[rev-vdW-DF2] HfSSe [P6_3mc]: volume per atom = 23.7 A^3/atom
[optPBE-vdW] BaHfO8Ta2 [P-3m1]: volume per atom = 18.4 A^3/atom